First-principles data

compound  space group  case  functional  remark  result
O(2×1)/Mo(110) with threefold-hollow adsorption at θ_O = 0.5  -  surface Mo atom (bonded to 2 O and 10 Mo, and to N of the adsorbate; 1.0 Å below the adsorbate-free surface's top heavy atom) beside intact adsorbed imidazole, adsorbed at a surface density of 0.89 × 10¹⁴ per cm²  RPBE ΔSCF on r2SCAN+rVV10 geometries  its lab check passed, but had no case like this; at best metastable, as a reacted form is lower  Mo 3d5/2 XPS peak position on a Fermi-referenced binding-energy scale calibrated with one measured line 228.36 eV; Mo 3d5/2 core-level shift with respect to the substrate line 0.47 eV
aqueous [Ca(H2O)8]²⁺  -  dodecahedral, singlet  B3LYP-D4/C-PCM with 12 explicit outer waters  -  average calcium–water bond length 2.520 Å; number of hydrogen bonds donated to outer-sphere water molecules 13; number of HOH···solute hydrogen bonds from the outer waters 6
SiBrI(ads) → SiI(ads) + Br(ads) on C54-TiSi<sub>2</sub>(131) (Si/Ti termination, a < b < c)  -  -  harmonic transition-state theory on rev-vdW-DF2  this method missed its lab check on barriers; a bond is so stretched that an adsorbate may be little more than its pieces; the barrier may be far too high, as the path may not begin at the reactant's lowest pose; the saddle is mainly another motion than the bond's breaking  log10(k<sub>f</sub>/s⁻¹) at 200 °C 3.6; log10(k<sub>f</sub>/s⁻¹) at 300 °C 5.2; log10(k<sub>f</sub>/s⁻¹) at 400 °C 6.3
Cu adatom on Al-terminated θ-CuAl2(110)  -  surface reconstructed within the as-cleaved cell, lowest-energy structure found  r²SCAN  not checked against measurements  Vineyard prefactor for hopping along [1-11] 7.3 THz; TS imaginary frequency, magnitude, [1-11] direction 2.4 THz
diamond cubic Si  Fd-3m  B on Si's site next to In on Si's site, in its lowest form at each charge  HSE  the spin is unsure  ε(0/-1) − E<sub>v</sub> 0.25 eV; dε(0/-1)/dP, referenced to the VBM -11 meV/GPa; pressure coefficient of the (0/-1) transition level relative to the conduction band, as depth below the CBM -6 meV/GPa
alpha-quartz SiO2  P3221  interstitial Mg, with the pure elements as reservoirs  rev-vdW-DF2 with HSE06 band edges  a lower state may be missing; an unsure finite-size correction; not checked against measurements  defect formation energy with E<sub>F</sub> halfway between the VBM and CBM -0.36 eV; q minimizing the formation energy E<sub>f</sub>(q) at E<sub>F</sub> = E<sub>g</sub>/2 above the VBM 2 e
H2 adsorbed on Si-terminated tetragonal MoSi2(112) precovered with 16.9 Si per nm²  -  1.24 nm² cell  RPBE//rev-vdW-DF2  the same calculation in rev-vdW-DF2 missed its lab check on clean surfaces; the surface itself rearranges; the layer rearranges into a lower form than its reference; the layer has a lower arrangement that the search missed  adsorption energy (negative values indicate binding) 0.04 eV; change in E<sub>ads</sub> with respect to the pristine surface (positive = less strongly bound) 0.02 eV
the aqueous cleavage of the Sc-N bond of Sc(OH)2(H2O)-NHSc(OH)2(H2O) (a cluster model of ScN) by water  -  3 further explicit waters, in pure water, hydrolysis  PBE0-D3(BJ)/SMD//B3LYP-D4  this method missed its lab check; the metal has fewer neighbors than in many solids, so may react far more easily than its film; the metal may hold too few waters; ωB97M-V's barriers on metals are below measured ones; forms with a further bridge, which can be much lower, were left out  Δ‡G at 25 °C (greatest increase from the reactants or any preceding local minimum) 46.4 kJ mol⁻¹; log10 of the Eyring rate constant per bond (s⁻¹) in pure water at 25 °C 4.7